We ran r2SCAN on an O atom (of a hydroxyl; neighbours Zn at 1.97 Å (which has 4 O), In at 2.16 Å (3 O), In at 2.55 Å (6 O); H at 0.968 Å; 0.97 Å from the defect) at interstitial H (charge -1; as a hydroxyl; nearest metals Zn at 2.4 Å, In at 2.6 Å, In at 3.0 Å, Ga at 3.2 Å and Ga at 3.2 Å) in low-density a-InGaZnO4 (ρ = 5.24 g/cm³) (remark: such values missed their lab check; a learned potential made the glass; metals trap two of the electrons, and in HSE06 such forms are almost never as stable as charge +1; includes a lasting rearrangement of the glass) and found that its ¹⁷O quadrupole coupling C_Q (eQV_zz/h) is -6.77 MHz and its EFG tensor asymmetry is 0.43.